cubic MgCa$_{3}$O$_{4}$ in P-43m, #215, on the lattice of MgCd3O4 by MACE-MPA-0 (machine-learned potential) (remark: without LO-TO splitting) → highest zone-center phonon frequency 469 cm⁻¹